r2SCANh predicts that LiIn5Se4S4 (F-43m) has an E_form of -0.84 eV/atom.
r2SCAN+rVV10 predicts that rhombohedral KInTe2 (R-3m, rhombohedral) has an E_form of -0.77 eV/atom.
r2SCAN predicts that orthorhombic La2ZrO5 (Pnma, orthorhombic) has an E_form of -3.74 eV/atom.
r2SCAN predicts that triclinic Sr2FeCrO8 (P-1, triclinic) has an E_form of -2.21 eV/atom.
HSE06 gives PbSn2I6 (P-31m) an E_form of -0.61 eV/atom.
r2SCAN+rVV10 predicts that HfSe (I41md) has an E_form of -1.34 eV/atom.
r2SCAN predicts that trigonal Au2Hf2Ti2N3 (P-3m1, trigonal) (without spin polarization) has an E_form of -1.38 eV/atom.
r2SCAN gives cubic ordered Sn0.125Ge0.5Si0.375 (P-43m, cubic) an E_form of 0.06 eV/atom.
r2SCAN+D4 gives rhombohedral Hg3Bi2Sb2 (R3m, rhombohedral) an E_form of 0.03 eV/atom.
HSE06+D3 gives wurtzite AlAs (P63mc, hexagonal) an E_form of -0.54 eV/atom. Experiment gives AlAs (F-43m) a formation enthalpy of -116.3 kJ/mol (298.15 K).
r2SCAN gives monoclinic TiNb7N12 (Pm, monoclinic) an E_form of -1.15 eV/atom.
r2SCAN gives tetragonal SrSc3Os2Ge (P4/nmm, tetragonal) an E_form of -0.60 eV/atom.
r2SCAN gives tetragonal Sc5Pt26Te10 (I-4, tetragonal) an E_form of -0.72 eV/atom.
HSE06 predicts that monoclinic La6Bi8O21 (C2/m, monoclinic) has an E_form of -2.18 eV/atom.
r2SCAN predicts that hexagonal Ti3Mo2GeC4 (P63/mmc, hexagonal) has an E_form of -0.66 eV/atom.
r2SCAN gives tetragonal ordered K0.5Na0.5SrTiTaN4 (P4/nmm, tetragonal) an E_form of -1.30 eV/atom.
r2SCANh predicts that MnZn5Sn5SiSb3As9 (P1) has an E_form of -0.22 eV/atom.
HSE06 predicts that cubic LaCuO3 (Pm-3m, cubic) has an E_form of -1.97 eV/atom.
HSEsol predicts that MgSc2O4 (P4122) has an E_form of -3.49 eV/atom.
r2SCAN predicts that La2Rh (Pnma) has an E_form of -0.59 eV/atom.
r2SCAN predicts that rhombohedral Ti6Hg7N3 (R-3m, rhombohedral) has an E_form of -0.83 eV/atom.
r2SCAN predicts that monoclinic Ca2Hf9P12 (C2/m, monoclinic) has an E_form of -1.33 eV/atom.
r2SCAN gives monoclinic HgW2Se2S2 (Pm, monoclinic) an E_form of -0.64 eV/atom.
r2SCAN gives monoclinic Zr8Pb5C6 (P2/m, monoclinic) an E_form of -0.72 eV/atom.